Ag2CuGeS4 [I-4], on the lattice of Ag2CuSiS4 by HSE12s -> DOS within ~0.2 eV of EF 0.661 states/eV per atom